Q: What does r²SCAN+U give for ordered CrSn0.5Ge0.5O4 in C2/m?
A: The mean spins with what they induce (Cr) is 2 μB.

Task: estimate the r²SCAN+U result for InCo2NaF8 in Cmmm.
Answer: mean spins with what they induce (Co) 3 μB

Task: estimate the r²SCAN result for Zr2FeS4 in Cm.
Answer: mean spins with what they induce (Fe) 2 μB

Q: What does r²SCAN+U give for Cu3Ni(OH)6Cl2 in R-3m?
A: The mean spins with what they induce (Cu) is 1 μB and the mean spins with what they induce (Ni) is 2 μB.

Q: What does r²SCAN+U give for MoNaF4 in P21/c?
A: The mean spins with what they induce (Mo) is 3 μB.

Q: What does r²SCAN+U+rVV10 give for FeReBr7 in Pc?
A: The mean spins with what they induce (Fe) is 5 μB and the mean spins with what they induce (Re) is 3 μB.

Task: estimate the r²SCAN result for MnY4OS6 in P63mc.
Answer: mean spins with what they induce (Mn) 5 μB

Q: What does r²SCAN give for NbMn2Te3 in P21/m (remark: With all its spins parallel, the crystal lies 45 meV per spin above this order in r2SCAN+rVV10, which is far less than in the model. So its spins don't follow the model, and none of these values can be relied on)?
A: The mean spins with what they induce (Nb) is 1.47 μB.

Q: What does r²SCAN give for Ruddlesden-Popper Co2Sr3O7?
A: The mean spins with what they induce (Co) is 2.35 μB.

Task: estimate the r²SCAN+U result for GaInNiF6 in P312.
Answer: mean spins with what they induce (Ni) 2 μB

Task: estimate the r²SCAN+rVV10 result for RuHBrCl6 in C2.
Answer: mean spins with what they induce (Ru) 2 μB

Q: What does r²SCAN+U give for CrMgP2O7 in P-1?
A: The mean spins with what they induce (Cr) is 4 μB.

Q: What does r²SCAN give for PdCoSr2O5 in Cmc21?
A: The mean spins with what they induce (Co) is 2.85 μB.

Q: What does r²SCAN+U give for Li3Ni2CoO6 in C2/m?
A: The mean spins with what they induce (Ni) is 1 μB.

Q: What does r²SCAN+U give for CrV3(PO4)6 in R3?
A: The mean spins with what they induce (Cr) is 3 μB.

Task: estimate the r²SCAN+U result for MnSrSeO6 in P312.
Answer: mean spins with what they induce (Mn) 3 μB

Task: estimate the r²SCAN+U result for MoYF6 in R-3.
Answer: mean spins with what they induce (Mo) 3 μB

Task: estimate the r²SCAN+U result for ZnGa2VO6 in C2/c.
Answer: mean spins with what they induce (V) 1 μB

Task: estimate the r²SCAN+U result for NiAs2O6 in P-31m.
Answer: mean spins with what they induce (Ni) 2 μB

Q: What does r²SCAN give for CaCoZnGa2 in P4/mmm?
A: The mean spins with what they induce (Co) is 1.09 μB.

Q: What does r²SCAN give for TaRuO4 in I41md?
A: The mean spins with what they induce (Ru) is 1 μB.

Q: What does r²SCAN+U give for aragonite-type EuCO3?
A: The mean spins with what they induce (Eu) is 6.99 μB.

Q: What does r²SCAN give for KGdW2O8 in C2/c?
A: The mean spins with what they induce (Gd) is 7 μB.

Q: What does r²SCAN+U give for TlFeP2O8 in C2/m?
A: The mean spins with what they induce (Fe) is 5 μB.

Task: estimate the r²SCAN result for Al2AuPtTi2 in P-6m2.
Answer: mean spins with what they induce (Ti) 0.88 μB

Task: estimate the r²SCAN+U result for Pb2MnV2O8(OH) in P21/m.
Answer: mean spins with what they induce (Mn) 4 μB

Q: What does r²SCAN+U+rVV10 give for MoLiFr2I6 in Fm-3m?
A: The mean spins with what they induce (Mo) is 3 μB.

Q: What does r²SCAN+U give for gamma-Co2SiO4?
A: The mean spins with what they induce (Co) is 3 μB.

Q: What does r²SCAN give for Sr2NiO4 in Fd-3m?
A: The mean spins with what they induce (Ni) is 3.99 μB.

Q: What does r²SCAN give for CrGeS3 in P21/m?
A: The mean spins with what they induce (Cr) is 2.79 μB.

Q: What does r²SCAN+U+rVV10 give for FeKH4P4O14 in P-1?
A: The mean spins with what they induce (Fe) is 5 μB.

Q: What does r²SCAN give for Ba2CaReO6 in Fm-3m?
A: The mean spins with what they induce (Re) is 0.99 μB.